According to LAK ΔSCF on r2SCAN geometries, an In atom (neighbours O at 1.99, 2.09, 2.12 and 2.49 Å; H at 1.77 Å; nearest metal Zn at 2.94 Å; 1.77 Å from the defect) at an O vacancy holding one H (charge +1; as H on metal; the missing O was bonded to 2 In and 2 Zn; nearest metals In at 1.8 Å, In at 2.1 Å, Zn at 2.4 Å, Zn at 2.7 Å and Zn at 2.9 Å) in amorphous In-Ga-Zn oxide (In:Ga:Zn = 5:1:6) (remark: not checked against measurements; a learned potential made the glass; includes a lasting rearrangement of the glass; without the cell's charged background, about 0.2 eV higher per unit of positive charge) has an In 3d binding energy relative to the average for indium in the defect-free film of 0.11 eV.
At the r2SCAN ΔSCF level, an In atom (with a share of the trapped electrons; neighbours O at 2.10, 2.12, 2.21 and 2.25 Å; H at 2.35 Å; nearest metal In at 2.99 Å; 1.93 Å from the defect) at an O vacancy with one H 2.5 Å away (charge -1; as H on metal; the missing O was bonded to 4 In; the metals nearest to the vacant site are In at 1.9 Å, In at 2.0 Å, In at 2.0 Å, In at 2.4 Å and In at 3.7 Å) in amorphous multicomponent oxide with In, Ga and Zn cations in a mole ratio of 4:1:1 (remark: not checked against measurements; a learned potential made the glass; the structure isn't a minimum in HSE06; it may ionize in a larger cell; metals trap two of the electrons, and in HSE06 such forms are almost never as stable as charge +1; includes a lasting rearrangement of the glass; without the cell's charged background, about 0.2 eV higher per unit of positive charge) shows an In 3d binding energy relative to the average for indium in the defect-free film of -0.07 eV.